{"formula": "Sc3Ir2Cu", "sg": "Cmmm", "case": "(100) surface, 9.1 Å film", "xc": "vdW-DF3-opt2", "work function [eV]": 3.9}
{"formula": "strontium stannate", "sg": "Imma, orthorhombic", "case": "substitutional P impurity at the O site (4-fold site), 16.7% P-doped", "xc": "revTPSS", "net spin moment of the cell [μB]": 1, "largest spin moment on one atom [μB]": 0.346}